Calculated properties

[HSE06 + Boltzmann transport with a constant relaxation time] ZrIn2 (I41/amd), r2SCAN structure (remark: the same calculation in r2SCAN missed its lab check on Hall coefficients for a constant mean free path; a component's sign depends on the scattering that is assumed): normal Hall coefficient at 295 K (low field along a, negative for n-type conduction) = 2.69 ×10⁻¹⁰ m³/C, low-field ordinary Hall coefficient RH at 295 K for B ∥ c = -2.25 ×10⁻¹⁰ m³/C, directionally averaged low-field Hall coefficient R0 at T = 295 K = 1.05 ×10⁻¹⁰ m³/C
[r2SCAN on r2SCAN+rVV10 geometries] amorphous SiO2 bearing 4.1 silicon-bound CH3 groups per square nanometer, O atom (bonded to C and Hf, and to Si of the surface) of intact adsorbed Hf(OMe)4, surface coverage 0.69 nm⁻² (remark: one small patch, and a learned potential made the glass): net Bader charge of the oxygen atom in the ground state = -1.34 e, Bader charge of O with the core hole (hole charge included) = -0.79 e, change in adsorbate Bader electron population from the ground state to the core-hole state (overestimates electron transfer) = 0.16